Calculated properties

Task: estimate the r²SCAN result for the (010) surface of HfZrN2 [Pmmn] (9.0 Å film).
Answer: mean nearest-neighbour distance 2.210 Å, height difference between the highest and lowest nuclei in the film 7.106 Å and shortest interatomic contact 2.144 Å